First-principles data

We ran HSE06 on Pb substituting for Sn in TlSnGaF6 (P3) (1 in 6) (remark: doubtful: it includes the strain energy of another functional's geometry) and found that its ΔE$_{sub}$ is -0.47 eV.
When a rhodium-for-molybdenum substitution in A15 trimolybdenum silicide (1-in-24 replacement) is calculated with WC (remark: doubtful: it includes the strain energy of another functional's geometry), the ΔE$_{sub}$ is 0.74 eV.
We ran SevenNet-0 (machine-learned potential) on a zirconium-for-niobium substitution in niobium oxide (Nb$_4$O$_5$) (P4$_2$/nmc) (1-in-16 replacement) and found that its ΔE$_{sub}$ is -1.74 eV.
We ran PBEsol on an indium-for-titanium substitution in L12 titanium trialuminide (1-in-8 replacement) and found that its ΔE$_{sub}$ is 2.85 eV.
When a rubidium-for-barium substitution in BaPtZn intermetallic (P6$_3$/mmc) (1-in-8 replacement) is calculated with r²SCAN+SOC, the ΔE$_{sub}$ is 1.55 eV.
When a tungsten-for-molybdenum substitution in zinc molybdenum oxide (Zn$_2$Mo$_3$O$_8$) (P6$_3$mc) (1-in-6 replacement) is calculated with PBEsol (remark: doubtful: this method may have relaxed the cell to another structure than the given one), the ΔE$_{sub}$ is 0.01 eV.
We ran HSE06 on C substituting for N (next to 4 Al) in WMoAl2N4 (P3m1) (1 in 16) (remark: doubtful: it includes the strain energy of another functional's geometry) and found that its ΔE$_{sub}$ is 4.50 eV.
We ran SevenNet-0 (machine-learned potential) on a lanthanum-for-cerium substitution in CeIr$_2$Sn$_2$ intermetallic (Cmme) (1-in-6 replacement) and found that its ΔE$_{sub}$ is -0.31 eV.
We ran PBEsol on a molybdenum-for-vanadium substitution in niobium vanadium copper germanide (NbVCu$_2$Ge$_4$) (P4mm) (1-in-4 replacement) and found that its ΔE$_{sub}$ is 0.36 eV.
We ran r²SCAN on a platinum-for-cobalt substitution in CoNi$_2$Ga$_3$ intermetallic (P4/mmm) (1-in-4 replacement) and found that its ΔE$_{sub}$ is -0.93 eV.
We ran PBEsol on a molybdenum-for-chromium substitution in LaCr$_2$Si$_2$C (P4/mmm) (1-in-8 replacement) and found that its ΔE$_{sub}$ is 0.03 eV.
We ran PBEsol on a palladium-for-platinum substitution in scandium platinum germanide (ScPtGe) (Pnma) (1-in-8 replacement) and found that its ΔE$_{sub}$ is 0.42 eV.